DFT results

Within one-shot HSE06 on r2SCAN+rVV10 orbitals and geometries, a substrate-free HfO2 film with a thickness of 5 cation layers, cut parallel to the (111) plane of the polar Pca21 crystal (polar axis ∥ c, H2O adsorbed on both sides (4 per side per 45 Å² cell), the positive side losing 1 H⁺ per cell to the negative side) (remark: not checked against measurements; some molecules are loosely bound and turn easily; sensitive to the arrangement of H; the k-mesh can miss a band edge) is found to have an ionization potential of the positively poled surface of 6.94 eV and an ionization potential (IP) of the negative polar face of 5.94 eV.

Within rev-vdW-DF2, a 3-atom Mo cluster on monolayer MoS2 (lowest form found, unreacted with the surface) (remark: the same calculation in r2SCAN+rVV10 missed its lab check; the flat form isn't level) is found to have an Eb/n relative to isolated adatoms (positive = attractive) of 1.77 eV, an E_f/atom, referenced to the bulk metal of 3.28 eV and an average energy per atom needed to remove all atoms of the cluster from the surface to vacuum as free atoms of 3.48 eV.

Within detailed balance with unit sticking on optB88-vdW//rev-vdW-DF2, adsorbed O3 on Cu(111) (remark: the same calculation in rev-vdW-DF2 missed its lab check on binding energies; some starts fell apart, so it may be short-lived) is found to have a log10(k_des/s⁻¹) at 200 °C of -9.8, a log10(k_des/s⁻¹) at 300 °C of -5.2 and a log10(k_des/s⁻¹) at 400 °C of -2.0.

The reaction NMe2* → MeN=CH2* + H* (ligand's decomposition on a metal; following HNMe2 → NMe2* + H) on bare Rh(111) (0.99 nm² cell) was studied in RPBE//r2SCAN+rVV10 (remark: not checked against measurements; its electronic state is in doubt; r2SCAN+rVV10's magnetism here may be an artefact), where its ΔE_rxn equals -0.15 eV.

Within transition-state theory on r2SCAN+rVV10, the reaction O-H* + Hf(OtBu)4 → O-Hf(OtBu)3* + tBuOH (Hf(OtBu)4 = tetrakis(tert-butoxo)hafnium) at a full inhibitor layer of bis(dimethylamino)dimethylsilane (bound by SiMe2(NMe2)2 + H* → SiC4H12N* + C2H7N; 2.1 per nm²), less one molecule per cell, on OH-terminated amorphous SiO2 (4.1 OH nm⁻²) (1.45 nm² supercell, gas pressure 10 Pa) (remark: not checked against measurements; crowded by its periodic images; one patch of a glass that a learned potential made; the reference layer relaxed to a lower form; the slab has a lower form; with estimated vibrations) is found to have a log10 of the site-normalized net reaction rate in s⁻¹ at 150 °C, with competing channels neglected of 0.1, a log10 of the site-normalized net reaction rate in s⁻¹ at 250 °C, with competing channels neglected of -1.0 and a log10 of the site-normalized net reaction rate in s⁻¹ at 350 °C, with competing channels neglected of -1.7.

Within r2SCAN+rVV10 on rescaled r2SCAN geometries, B(i) diffusion in ruthenium monosilicide (RuSi) (space group No. 221) (remark: not checked against measurements) is found to have a migration energy for three-dimensional diffusion excluding zero-point energy of 1.65 eV and a ZPE-corrected 3D migration barrier (ZPE from r2SCAN) of 1.61 eV.

Within LAK ΔSCF on r2SCAN geometries, an O atom (neighbours Ga at 1.90 Å (which has 5 O), Ga at 1.97 Å (3 O), Ga at 2.17 Å (5 O); 3.02 Å from the defect) at interstitial H (charge -1; as H on metal; nearest metals Ga at 1.5 Å, Ga at 2.3 Å, Ga at 3.0 Å, Ga at 3.4 Å and Ga at 3.5 Å) in Ga2O3 in the amorphous phase (remark: not checked against measurements; a learned potential made the glass; usually not the lowest form at this charge; includes a lasting rearrangement of the glass; without the cell's charged background, about 0.2 eV higher per unit of positive charge) is found to have an O 1s XPS binding energy shift vs. the mean over O atoms in the defect-free film of -0.32 eV.

The band of the Mo-C stretch of C bonded to Mo and O (the higher in wavenumber of 2 such; one mode per cell) at the reacting site after the step Mo(CO)6 → Mo(CO)5* + CO on β-Si3N4(0001) with 6.0 NH2 and 6.0 NH per nm² (1.5 nm² cell) was studied in DFT-PBEsol (remark: the product may have lower forms), where its mean length of the bonds involved in the stretch equals 1.966 Å.

A vacancy of N in wurtzite GaN (space group P63mc) (net spin 0 μB at charge +3 and 1 μB at charge +2) was studied in DD-r2SCAN + one-dimensional multiphonon theory with HSE06 coupling (remark: one charge is never the lowest (negative U); from an extrapolated curve; other routes probably dominate; such values missed their lab check badly, and real capture can be far faster), where its direct non-radiative multiphonon capture cross-section for electrons at 300 K, defect initially in charge state +3 equals 9.1e-24 cm².

Within scalar-relativistic Hartree-Fock, a two-atom system of uncharged C and Cu in free space (lowest electronic state found, head-on collision, vs. center-of-mass energy) (remark: not checked against measurements) is found to have a r_min(E = 1000 eV) of 0.3471 Å and a r_min(E = 3000 eV) of 0.2143 Å.

A Si atom (in C5H13O2Si; bonded to 2 O and C, and to 2 Mo of the surface) of reacted Si(nPr)(OMe)3 (split into C5H13O2Si (on Mo) and CH3O (on Mo)) on bare (110)-oriented molybdenum surface (0.65 nm⁻² coverage) was studied in r2SCAN ΔSCF on r2SCAN+rVV10 geometries (remark: its lab check passed, but had no case like this; other products may be lower), where its Si 2p3/2 binding energy (referenced to the Fermi level, calibrated to one measured line) equals 100.87 eV.

Within a mean-field microkinetic model on rev-vdW-DF2 (worse than guessing on published processes), a thermal ALD RhSi film deposited on the Si-terminated (011) face of MnP-type RhSi (indexed with b < a < c) by dosing Rh(acac)3 before SiH3Cl in each cycle (doses: 10 Pa for 2 s then 100 Pa for 10 s, with 5 s purges, acac: acetylacetonate) (remark: this model missed its lab check; growth from the precursor alone may be false; the model has no sink for the precursor's carbon, so any that stays limits growth; some by-products' volatility is assumed; no growth of RhSi, with solid C favoured; that may be false, as this functional puts deposition too far uphill; not yet steady) is found to have a net Rh gain per ALD cycle at a substrate temperature of 200 °C of 0.00 atoms/nm² and a net Si gain per ALD cycle at a substrate temperature of 200 °C of 0.00 atoms/nm².

Within RPBE-D3//r2SCAN+rVV10, SiMe2Cl2 adsorbed on bare Si(100), with buckled dimers (p(2×2)) (coverage 0.85 per nm², reacted: split into SiC2H6Cl (on Si) and Cl (on Si), 1 Si-Cl bond opened) (remark: the same calculation in r2SCAN+rVV10 missed its lab check; other products may be lower) is found to have a reactive adsorption energy from the gas (negative if exothermic) of -2.14 eV.

An O atom (bonded to 2 In and 1 Ga; 2.64 Å from the defect) at interstitial H (charge +1; as a hydroxyl; nearest metals Zn at 2.6 Å, Zn at 2.6 Å, Zn at 2.7 Å, In at 2.9 Å and Ga at 3.1 Å) in a-InGaZnO4 obtained at a quenching rate of 270 K ps⁻¹ was studied in DFT-r2SCAN (remark: not checked against measurements; a learned potential made the glass; without the cell's charged background, about 0.2 eV higher per unit of positive charge; with the core hole its sign may differ), where its initial-state chemical shift of the O 1s binding energy from its mean in the defect-free film equals 0.20 eV and its initial-state chemical shift of the O 1s XPS binding energy from the same atom's defect-free value equals -0.02 eV.

an unsaturated bond on a Ge atom bonded to three other Ge atoms, close to the interface of GeO2 on Ge(001) (0.9 Å into the Ge from interface 1, total charge 0, reaction: Ge-H + H2O → Ge-OH + H2) was studied in r2SCAN+rVV10 + transition-state theory with a kT/h prefactor (remark: one path at one site in one model; not checked against measurements), where its decadic logarithm of the forward rate constant in 1/s, corrected for zero-point energy, at 125 °C equals -7.2 and its decadic logarithm of the forward rate constant in 1/s, corrected for zero-point energy, at 400 °C equals 1.2.

Within r2SCAN + T-matrix and Boltzmann transport, a P-on-N substitution in w-aluminum nitride (uncharged defects at 1E20/cm3, mean over crystal directions) (remark: this method missed its lab check) is found to have a LTC at 300 K with a 20 nm boundary MFP of 29.5 W/m·K, a LTC at 300 K with a 100 nm boundary MFP of 63.2 W/m·K and a LTC at 300 K with a 1000 nm boundary MFP of 113 W/m·K.

*TiF4 → *TiF3 + *F on C54-TiSi2(111) (Si-terminated) was studied in optB88-vdW//rev-vdW-DF2 (remark: the same calculation in rev-vdW-DF2 missed its lab check; an earlier saddle may be higher), where its activation energy from the adsorbed reactant equals 0.12 eV and its ETS − E(gas-phase reactant) equals -0.19 eV.

An interstitial H atom in ruthenium metal (Ru) (space group No. 194) was studied in RPBE (remark: not checked against measurements), where its formation energy above that of the most favorable H site equals 0.00 eV.

aqueous [Pb(NH2OH)(OH)(H2O)4]⁺ (distorted pentagonal pyramidal, singlet, ligand bound by 1 amine N, protonated at O on N; ligand, in any protonation state: hydroxylamine) was studied in ωB97M-V/SMD//B3LYP-D4 with no outer waters, where its intrinsic atomic orbital partial charge on lead equals 1.21 e, its net charge on the NH2OH ligand from IAO population analysis equals 0.05 e, its mean IAO fragment charge per aquo ligand equals 0.08 e, its hydroxo ligand charge q(OH) from IAO population analysis equals -0.57 e and its IAO charge on the most positive H equals 0.425 e.

Within transition-state theory on HSE06-D3(BJ)//r2SCAN+rVV10, the reaction GeH4(g) → GeH3* + H* (dissociative adsorption) at the two atoms of one dimer (bare Ge and bare Ge) on clean strained Ge(001)-(2×1), ε∥ = +1.5% (slab model with a 2.64 nm² lateral cell) (remark: r2SCAN+rVV10 missed its lab check on barriers) is found to have a log10 of the reaction rate per free site in s⁻¹ from the gas at 1 Torr and 300 °C of 1.1, a log10 of the reaction rate per free site in s⁻¹ from the gas at 1 Torr and 400 °C of 1.4, a log10 of the reaction rate per free site in s⁻¹ from the gas at 1 Torr and 500 °C of 1.6, a log10 of the rate coefficient in s⁻¹ for crossing the barrier out of the adsorbed state at 300 °C of 6.6, a log10 of the rate coefficient in s⁻¹ for crossing the barrier out of the adsorbed state at 400 °C of 7.5 and a log10 of the rate coefficient in s⁻¹ for crossing the barrier out of the adsorbed state at 500 °C of 8.1.

Within PBE0-D3(BJ)//ωB97X-D3(BJ), the gas-phase dissociative ionization e⁻ + SiF4(NMe3) → SiF4 + NMe3⁺ + 2 e⁻ (remark: not checked against measurements) is found to have a thermochemical onset at 0 K of 8.04 eV.

hexagonal ZnO (P63mc) with La substituting for 2.78% of the Zn atoms (1.2×10²¹ cm⁻³) (periodic impurity array (q = 0), undoped r2SCAN latt. params., site sym. 3m) was studied in DFT-r2SCAN (remark: not checked against measurements), where its ⟨dNN⟩ around La equals 2.253 Å, its shortest bond length around La equals 2.241 Å, its largest distance from La to a nearest neighbor equals 2.290 Å, its La off-centering distance equals 0.03 Å and its average first-nearest-neighbor (1NN) distance at the host site prior to substitution equals 1.973 Å.

Within DFT-r2SCAN, Mo impurity in osmium (Os) (space group No. 194) (remark: this method missed its lab check on differences between solutes) is found to have an equilibrium vacancy-mechanism diffusion activation energy Q, measured from its lowest-energy site of 6.48 eV.

Within HSE06 ΔSCF on r2SCAN+rVV10 geometries, a C atom (bonded to 3 H and Al; one of 2 alike) of intact adsorbed AlMe2Cl on hydroxylated MgO(111), with 13.1 bridging OH per nm² (coverage 1.09 per nm²) (remark: not checked against measurements) is found to have a shift in C 1s binding energy from that of C bonded to 3 H and Al in gas-phase dimethylaluminum chloride (DMAC) of -3.41 eV.

Within r2SCAN with a full core hole, an O atom (of a hydroxyl; neighbours Ga at 1.93 Å (which has 5 O), In at 2.12 Å (5 O); H at 0.993 Å; 0.99 Å from the defect) at interstitial H (charge +1; as a hydroxyl; nearest metals Ga at 2.4 Å, In at 2.6 Å, In at 2.6 Å, In at 2.9 Å and In at 3.2 Å) in amorphous In-Ga mixed oxide with a molar In-to-Ga ratio of 1:1 (broadening = 1 eV, energy calibrated to expt. ZnO peak) (remark: such values missed their lab check; a learned potential made the glass) is found to have an O K-edge XANES onset energy at σ = 0.25 Mb of 533.25 eV, an E_centroid (O K-edge XAS, 528–548 eV) of 539.53 eV, an O K-edge NEXAFS peak position (1st of 2) of 538.5 eV and a position of the 2nd of 2 oxygen K-edge absorption peaks of 546.4 eV.

the reaction Al(CH3CH(CH2)CH3)2I* → Al(CH3CH(CH2)CH3)I* + CH3CH(CH2)CH3* on Al-terminated θ-CuAl2(001) was studied in RPBE//rev-vdW-DF2 (remark: an earlier saddle may be higher; no saddle was found on the path), where its E_max(proposed path) − E(adsorbed reactant) equals 0.21 eV and its maximum energy along the proposed reaction path, relative to the gas-phase reactant equals -0.03 eV.

An Al-on-In substitution in wurtzite indium(III) nitride (space group No. 186) (charge-neutral) was studied in r2SCAN + T-matrix (remark: not checked against measurements), where its resonant frequency of phonon–defect scattering equals 5.0 THz.

the reactant complex of the gas-phase oxidative addition Ru(chd)(CO)2 + HCl → RuH(chd)Cl(CO)2 (singlet; chd: 1,3-cyclohexadiene) was studied in ωB97M-V//ωB97X-D3(BJ) (remark: not checked against measurements), where its ΔH_298 with respect to the isolated reactants equals -41.6 kJ/mol.

Within TASK on r2SCAN geometries, Nb-doped InGaZnO4 (R3m, 11.1% of In sites substituted, 1.4×10²¹ cm⁻³) (ordered uncharged dopants of point symmetry m, crystal with separate gallium and zinc layers, r2SCAN-optimized lattice of the undoped material, spin-orbit effects ignored) (remark: not checked against measurements; another form is close in energy, and other methods may prefer it; dopant states pin the Fermi level, so the carrier count is an estimate) is found to have a Nb character of the CBM of 12 % and a CB edge exchange splitting (minority spin minus majority spin) of 0.109 eV.

Within CCSD(T)//ωB97X-D3(BJ), the gas-phase dissociative ionization e⁻ + PtO(OH) → Pt(OH)⁺ + O + 2 e⁻ (remark: not checked against measurements; a large triples correction; spin-contaminated) is found to have a thermochemical onset at 0 K of 13.76 eV.

A C atom (bonded to 1 H at 1.08 Å and 3 Si at 1.86 to 1.87 Å; bonded to the added H; 0.8 Å into the 4H-SiC from the interface at the C face (000-1) of 4H-SiC) at interstitial H (charge 0; spin moment 1 μB; 0.3 Å into the amorphous SiO2 from the interface at the C face (000-1) of 4H-SiC) in a stack of SiO2 on polar 4H-SiC surfaces was studied in DFT-HSE06 (remark: one small model of the interface), where its IAO atomic charge of carbon in the electronic ground state equals -0.99 e.

Within optB88-vdW//rev-vdW-DF2, the reaction NO* → N* + O* on Mo/N-terminated β-Mo2N(001) (remark: not checked against measurements) is found to have an energy of reaction with all species adsorbed separately of -1.84 eV.